Calculations on Ce-doped antipolar orthorhombic Pbca ZrO2 with 12.5% of the cation sites occupied by Ce (epitaxially strained to the (001) plane of the polar phase at +2% biaxial strain, in its own lowest-energy orientation, single Zr28Ce4O64 SQS) with LDA (remark: not checked against measurements) yield a shortest axis of the pseudocubic unit cell of 4.961 Å, an intermediate pseudocubic lattice parameter of 5.169 Å and a longest pseudocubic axis of 5.348 Å.

Calculations on gold replacing gallium in beta-gallium(III) oxide (space group C2/m) (6-fold O-coordinated Ga site, mean distance 2.00 Å, total magnetic moment 1 μB for q = +1 and 0 μB for q = 0) with HISS (remark: the host also self-traps holes; such values missed their lab check) yield a photon energy of vertical emission on hole capture at charge 0, if radiative of 1.21 eV and a vertical valence-band-to-defect transition energy, initial charge +1 of 3.78 eV.

Calculations on the reaction Al(C2H5)(EtCp)* → Al(EtCp)* + C2H5* on Al/Ru-terminated RuAl(110) with rev-vdW-DF2 (remark: this method missed its lab check; an adsorbate's ring lies on the surface, and has nearly left its metal) yield a forward activation barrier from the adsorbed reactant of 0.52 eV.

With BEEF-vdW on rescaled rev-vdW-DF2 geometries, we obtain for the Ru(10-11) slab with a single W-for-Ru substitution at 2.3 Å depth (remark: the same calculation in rev-vdW-DF2 missed its lab check on pure metals) a reaction energy ΔE for host + W(s) → W-substituted host + Ru(s) of -0.52 eV and a seg. energy (ref. like site at depth 4.4 Å, negative favors this site) of -0.26 eV.

Calculations on the band of the bend of SiH bonded to three Si (8 modes per cell) at the reacting site before the step Si-H* + Hf(OMe)4 → Si-Hf(OMe)3* + MeOH on Si(100)-(2×1), with one H on each dimer atom (1.2 nm² cell) with r2SCAN+rVV10 (remark: not checked against measurements) yield an absolute IR intensity A per cell (E-field perpendicular to the surface) of 0.9 km/mol.

Calculations on aluminum replacing silicon paired with aluminum replacing silicon in zircon-type ZrSiO4 (charge -1, spin 1/2, about Cs symmetry, nucleus: Zr with 8 O at 2.08 to 2.32 Å, 2.22 Å from the atom with the most spin) with HSE06 (remark: this charge is never the stable one; the isotropic part is numerically unsure by about 3 MHz; the isotropic part lacks core polarization) yield an isotropic ⁹¹Zr HFCC of 9.40 MHz.

Calculations on the metathesis reaction Al(C2H5)2(CH3) + Zn(C2H5)2 → Al(C2H5)3 + Zn(C2H5)(CH3) in the gas phase with ωB97M-V//ωB97X-D3(BJ) (remark: not checked against measurements) yield a ΔH_rxn at 298 K of -3.2 kJ/mol, a Gibbs free energy of reaction at 100 °C and 1 bar of 0.2 kJ/mol, a Gibbs free energy of reaction at 200 °C and 1 bar of 1.2 kJ/mol, a Gibbs free energy of reaction at 300 °C and 1 bar of 2.2 kJ/mol and a Gibbs free energy of reaction at 400 °C and 1 bar of 3.2 kJ/mol.

With transition-state theory with Eckart tunneling on ωB97M-V//ωB97X-D3(BJ), we obtain for the reaction of Ni(CH2CHCH2)2 with CH3SH to form Ni(CH2CHCH2)(CH3S) and CH3CHCH2 in the gas phase (remark: this method missed its lab check on rates) a decadic logarithm of the reaction rate constant in cm³ per molecule per second at 100 °C in the high-pressure limit of -19.9, a decadic logarithm of the reaction rate constant in cm³ per molecule per second at 200 °C in the high-pressure limit of -18.8, a decadic logarithm of the reaction rate constant in cm³ per molecule per second at 300 °C in the high-pressure limit of -18.0 and a decadic logarithm of the reaction rate constant in cm³ per molecule per second at 400 °C in the high-pressure limit of -17.4.

With PBE0-D3(BJ)//ωB97X-D3(BJ), we obtain for gaseous Rh(CH3O)F5 (remark: spin-contaminated; a ground state's spin is unsure) an energy of the quartet relative to the doublet of -4.7 kJ/mol.

Calculations on an O atom (bonded to 1 Ga and 2 Zn; 1.81 Å from the defect) at interstitial H (charge +1; as a hydroxyl; nearest metals Zn at 2.3 Å, Ga at 2.6 Å, Ga at 2.7 Å, In at 2.9 Å and Zn at 2.9 Å) in amorphous indium gallium zinc oxide with an atomic ratio of In:Ga:Zn = 1:1:4 with LAK on r2SCAN geometries (remark: such values missed their lab check; a learned potential made the glass) yield a ¹⁷O quadrupole coupling constant (C_Q) of 4.01 MHz.

Calculations on gaseous NiO (name: nickel monoxide) with binary-encounter-Bethe (BEB) theory on Hartree-Fock orbitals with an ωB97M-V threshold (remark: not checked against measurements; its ionization threshold is unsure) yield a peak total electron-impact ionisation cross-section of 5.43 Å² and an electron energy E_max at peak ionization cross section of 86 eV.

Calculations on the reaction Ge-Se + H2 → Ge-H + H-Se of one molecule with one Ge-Se bond in amorphous GeSe (at one 2.4 Å bond picked as typical, with the attacked Ge bonded to 2 Se and 2 Ge, and the leaving Se to 2 Ge at an angle of 96° to the bond) with r2SCAN+rVV10 (remark: barely checked against measurements; a learned potential made the glass; probably about 0.2 eV too low, to judge by coupled cluster on molecules) yield a ΔE‡ (relative to the separated gas molecule and glass) of 2.11 eV and an activation energy Ea from the lowest-energy pre-reaction state at the bond of 2.04 eV.

Calculations on the Si-N cleavage reaction in the SiN_x wet etch by aqueous HF (model cluster SiF3-N(SiH3)2) (with 4 extra explicit water molecules and 1 M etchant, via an associative route other than the lowest route identified) with PBE0-D3(BJ)/SMD//B3LYP-D4 (remark: this method missed its lab check; ωB97M-V's Si-N barriers are far below those from measured etch rates) yield a ΔG‡(25 °C, largest rise from reactants or any earlier minimum) of 42.2 kJ/mol.

Calculations on gaseous CoCl2(PMe3) (name: dichloro(trimethylphosphine)cobalt) with G0W0@ωB97X-D3(BJ)//ωB97X-D3(BJ) (remark: not checked against measurements) yield an EB of occupied level 19 (numbered from the HOMO, degenerate levels grouped) of 13.0 eV, an EB of occupied level 20 (numbered from the HOMO, degenerate levels grouped) of 13.7 eV, an EB of occupied level 21 (numbered from the HOMO, degenerate levels grouped) of 13.8 eV, an EB of occupied level 22 (numbered from the HOMO, degenerate levels grouped) of 14.3 eV, an EB of occupied level 23 (numbered from the HOMO, degenerate levels grouped) of 14.4 eV and an EB of occupied level 24 (numbered from the HOMO, degenerate levels grouped) of 14.7 eV.

With harmonic transition-state theory on rev-vdW-DF2, we obtain for the reaction Al(CH3CH(CH2)CH3)(dmap)* → Al(CH3CH(CH2)CH3)* + dmap* on Al-terminated Ni2Al3(10-11) (dmap: 1-dimethylamino-2-propoxide) (remark: this method missed its lab check on barriers; DFT didn't follow the whole path) a log10 kf(200 °C) in s⁻¹ of 3.8, a log10 kf(300 °C) in s⁻¹ of 5.4, a log10 kf(400 °C) in s⁻¹ of 6.5 and a log10 of the site-normalized backward rate constant in s⁻¹ at unit coverages, 300 °C of 3.8.

Calculations on chromium replacing hafnium in hafnium mononitride (HfN) (space group Fm-3m) (Δμi ≤ 0 and vacancy E_f ≥ 0 as the only bounds on the rich limits, no limits from other compounds) with r2SCAN (remark: not checked against measurements) yield a heat of solution of bulk chromium at the Hf-rich limit of 2.12 eV and a heat of solution of bulk chromium at the N-rich limit of 1.24 eV.